compound & symmetry & case & method & remark & result \\
\hline
Ca3TaNb3N8 & R-3m, #166 & neutral Ta-on-Nb antisite, periodic cell with 30 atoms & DFT-HSE06 & - & density of states N(E) averaged over approximately E_F ± 0.4 eV 0.198 states/eV per atom \\
CsNaPo(1 0 0) slab & P4/nmm, #129 & 10.7 Å thin film & HSEsol & - & electron affinity χ 1.96 eV \\
TlFeF6 & R-3, #148 & neutral Li interstitial, periodic cell with 32 atoms & DFT-PBEsol & - & theoretical widest gap in the density of states around E_F 0.767 eV; theoretical highest occupied to lowest unoccupied eigenvalue gap 0.000 eV \\
MgCeCu2 & P63/mmc & - & MACE-MPA-0 (machine-learned potential) & - & ΔH_f -0.12 eV atom⁻¹ \\
In3Sn & Pm-3m & (111) surface, 8.1 Å film & DFT (LDA) & doubtful & work function 4.16 eV \\
AuNiSb(1 1 0) slab & F-43m, #216 & 8.5 Å thin film & DFT (LDA) & - & density of states N(E) averaged over approximately E_F ± 0.2 eV 0.582 states/eV per atom \\
Ta3Al2C(0 0 1) slab & P4132, #213 & 7.0 Å thin film & DFT (LDA) & - & work function 3.96 eV \\
AlB2N3 & P63/mcm, #193 & two-dimensional structure, number of layers: 3 & r2SCAN+rVV10 & - & electron affinity χ 1.73 eV \\